monoclinic ZrO2 (No. 14), Te replacing O, at the O site with 4 Zr neighbors (average distance 2.21 Å), spin moment 1 μB in the +5 charge state and 0 μB in the +4 charge state, with the +5 charge state in a metastable structure by HISS (remark: it has rearranged away from the named sites; one charge is never the lowest (negative U); an unsure charge correction; the host also self-traps holes; such barriers missed their lab check, and real ones can be far lower) → height of the crossing point above the initial-state minimum in the configuration coordinate diagram, hole capture at q = +4 0.03 eV, E_b (Marcus), hole capture, q = +4 0.01 eV